Computed values

the elementary step AlH(CH3)F* → AlHF* + CH3* on IrAl(110) with mixed Al/Ir termination was studied in RPBE//rev-vdW-DF2, where its saddle-point energy with respect to the gaseous reactant equals -1.43 eV. Within PBEsol on r2SCAN+rVV10 geometries, perovskite LaScO3 ((110) film at +2% biaxial strain, space group Pnma, pseudocubic axes a ≤ b) (remark: not checked against measurements) is found to have an average a-axis dynamical effective charge of lanthanum of 4.30 e, an average Born effective charge of La along the b axis of 4.30 e, a mean lanthanum Born dynamical charge along c of 3.95 e, an average a-axis dynamical effective charge of scandium of 4.09 e, an average Born effective charge of Sc along the b axis of 4.09 e and a mean scandium Born dynamical charge along c of 3.99 e. A neutral In atom on Al's site in H-covered AlN(0001)-2×2 with N adatoms (1.00 nm² cell) was studied in r2SCAN+rVV10, where its change in the cell's outward dipole (with In in the top atomic layer (a covered site), from the slab with In in the fifth atomic layer) equals 0.01 e Å, its change in the cell's outward dipole (with In in the top atomic layer (a site that bears an adatom), from the slab with In in the fifth atomic layer) equals 0.02 e Å and its change in the cell's outward dipole (with In in the third atomic layer, from the slab with In in the fifth atomic layer) equals 0.04 e Å. monoclinic (P21/c) Hf0.5Zr0.5O2 with La on 12.5% of the cation sites and compensating vacancies on 3.12% of the O sites (stress-free, one quasi-random Hf14Zr14La4O62 cell) was studied in LDA (remark: not checked against measurements), where its min(a_pc, b_pc, c_pc) equals 5.150 Å, its intermediate-length cell edge in the pseudocubic setting equals 5.206 Å and its longest pseudocubic lattice parameter equals 5.280 Å. Within r2SCAN+rVV10, pseudomorphic Ag on bare TiN(100) (3 monolayers) is found to have a work function Φ of 4.06 eV, a shortest interfacial bond length to substrate N of 2.34 Å, a QTAIM (Bader) charge per atom of the first layer of -0.05 e, an absolute value of the Hirshfeld-projected spin moment per atom, top layer of 0.00 μ_B and an ε_d − E_F (top layer) of -4.32 eV. the electron-impact fragmentation of PtOBr2 gas into the cation PtBr2⁺ and the atomic anion O⁻ was studied in CCSD(T)//ωB97X-D3(BJ) (remark: not checked against measurements; a ground state's spin is unsure), where its thermochemical reaction threshold ΔE(0 K) equals 11.18 eV. polar orthorhombic (Pca21) ZrO2 with Zn on 6.25% of the cation sites and compensating vacancies on 3.12% of the O sites (stress-free, one quasi-random Zr30Zn2O62 cell, single domain, axis 1 the long one and 3 along the polarization as counted from fluorite) was studied in r2SCAN+rVV10 (remark: not checked against measurements), where its piezoelectric tensor component e33 equals -1.02 C m⁻², its piezoelectric tensor component e31 equals -0.76 C m⁻², its piezoelectric tensor component e32 equals -1.52 C m⁻², its piezoelectric tensor component e15 equals 0.00 C m⁻² and its piezoelectric tensor component e24 equals 0.84 C m⁻². Within ωB97M-V//r2SCAN+rVV10, the reaction O-H* + Ru(EtCp)2 → O-Ru(EtCp)* + EtCpH (Ru(EtCp)2 = bis(ethylcyclopentadienyl)ruthenium) at a full inhibitor layer of butanal (bound by butanal + H* → C4H9O*; 3.0 per nm²), less one molecule per cell, on hydroxylated monoclinic ZrO2 (-111) surface with a bridging OH density of 4.5 nm⁻² (1.33 nm² of surface per supercell) (remark: not checked against measurements; an unconfirmed saddle) is found to have a ΔE‡ relative to the separated reactants of 1.48 eV, a ΔE‡ (from the adsorbed state) of 2.80 eV and a transition-state destabilization by the inhibitor (positive if raised), inhibited minus uninhibited surface at their respective best sites of 0.47 eV. Within PBEsol, PdH (palladium hydride) (Fm-3m) (after r2SCAN structural relaxation) (remark: the lattice has imaginary phonons at 295 K in one or more functionals) is found to have a Sharvin conductance per unit area through the (001) plane of 0.852 ×10¹⁵ S/m², a Sharvin conductance per unit area through the (110) plane of 0.851 ×10¹⁵ S/m² and a Sharvin conductance per unit area through the (111) plane of 0.824 ×10¹⁵ S/m². Within PBEsol, randomly distributed substitutional Cu on Al sites in CuAl (C2/m) (24% of Al sites, equivalent to 12.0 per 100 total lattice sites) (remark: a cell changed shape, which a film might not allow) is found to have a root mean square deviation (RMSD) of atomic positions from the lattice sites of 0.14 Å and a largest principal strain against the perfect crystal at equal volume (in any cell, uncertain by up to 2 points) of 3.1 %. Within rev-vdW-DF2//r2SCAN+rVV10, the etch step *RuCl2 + *Cl → RuCl3(g) (the Ru is an adatom, and takes Cl from the terrace) on Ru(0001) whose terrace holds 1.0 Cl atoms per nm² (periodic surface cell, 1.01 nm² in area) (remark: not checked against measurements) is found to have a reaction energy to the adsorbed product in its most stable configuration found of 1.02 eV. lanthanum- and titanium-doped Pca2_1 HfO2 with the two dopants on 12.5% and 6.25% of the cation sites respectively and 3.12% of the O sites vacant for charge compensation (zero external stress, random alloy modelled by one Hf26La4Ti2O62 SQS) was studied in LDA (remark: not checked against measurements; the polar phase is strongly distorted), where its a equals 5.204 Å, its unit-cell edge b equals 5.076 Å and its c-axis length equals 5.057 Å.